Computed values

## cubic TiTaRu2 [Fm-3m, #225], compare: mixture
PBEsol against the same mixture relaxed again results
ΔE vs. competing-phase mixture (PBEsol): 25 meV/atom

## monoclinic Y5SnTe5 [C2/m, #12], compare: mixture
PBEsol against the same mixture relaxed again results
ΔE vs. competing-phase mixture (PBEsol): -12 meV/atom